Simulation summary

the gas-phase dissociative electron attachment e⁻ + HNEt2 → CH3CHNHCH2CH3 + H⁻ (parent molecule: diethylamine) was studied in ωB97M-V//ωB97X-D3(BJ) (remark: not checked against measurements), where its thermochemical threshold energy at 0 K equals 3.08 eV.
An O atom (bonded to 3 Al at 1.76 to 1.86 Å; 3.2 Å from the defect's centre; 5.2 Å into the amorphous Al2O3 from the interface at the Ga face (0001) of Al0.25Ga0.75N) at an O vacancy (charge +2; 3.9 Å into the amorphous Al2O3 from the interface at the N face (000-1) of Al0.25Ga0.75N) in a stack of Al2O3/Al0.25Ga0.75N(0001) was studied in HSE06 hybrid DFT (remark: one small model of the interface; the glass has partly ordered; includes a wider rearrangement of the stack; atoms move off their sites), where its intrinsic-atomic-orbital (IAO) charge of O (ground state) equals -0.90 e.
a substitutional In impurity at a lattice site 0.7 Å beneath the (10-10) surface of Ru (In relaxes off the site) was studied in rev-vdW-DF2, where its height of In above the clean surface's top atoms equals 0.61 Å, its displacement of In from the lattice site equals 1.30 Å, its distance from In to the nearest Ru equals 2.70 Å, its Bader charge of In equals 0.37 e and its largest displacement of a host atom equals 0.10 Å.
Within r2SCAN with a full core hole, an O atom (neighbours Zn at 1.96 Å (which has 4 O), In at 2.10 Å (6 O), In at 2.12 Å (5 O), In at 2.30 Å (6 O)) in amorphous 2:1:1 indium-gallium-zinc oxide (defect-free, quenched sample 4, 1 eV broadening, energy scale calibrated to ZnO's measured peak) (remark: such values missed their lab check; a learned potential made the glass) is found to have an onset of the O K-edge absorption (where the cross-section reaches 0.25 Mb) of 531.87 eV, a centroid of the O K-edge absorption (over 528 to 548 eV) of 538.59 eV, a peak energy of the O K-edge absorption (1st of 2 peaks) of 533.4 eV and a peak energy of the O K-edge absorption (2nd of 2 peaks) of 537.6 eV.
Within B2GP-PLYP-D3(BJ)//ωB97X-D3(BJ), the formation of the SiFBr2⁺/Br⁻ ion pair in electron collisions with free SiFBr3 molecules (remark: not checked against measurements) is found to have a thermochemical threshold energy at 0 K of 8.52 eV.
Within HSE06 on r2SCAN geometries, an O atom (bonded to 4 Zn; 2.79 Å from the defect) at interstitial H (charge -1; as H on metal; nearest metals Zn at 1.6 Å, Zn at 1.7 Å, Zn at 2.7 Å, Zn at 3.0 Å and Zn at 3.0 Å) in amorphous In-Ga-Zn oxide (In:Ga:Zn = 1:3:6) (remark: such values missed their lab check; a learned potential made the glass; usually not the lowest form at this charge) is found to have a quadrupole coupling C_Q of ¹⁷O of -2.46 MHz.
Within LAK on r2SCAN geometries, InGaZnO4 (space group R3m) doped with 1.4×10²¹ cm⁻³ Ge on 11.1% of the Zn sites (crystal with Ga and Zn in separate layers, periodic array of neutral dopants, at the undoped r2SCAN lattice, no spin-orbit coupling) (remark: not checked against measurements) is found to have a number of free electrons per dopant of 2.
MoO(NH2)Cl2* → MoOCl2* + NH2* on the Mo/N-terminated β-Mo2N(001) surface was studied in RPBE//rev-vdW-DF2 (remark: this method puts whole depositions too far uphill), where its reaction energy (each species adsorbed separately) equals 0.82 eV.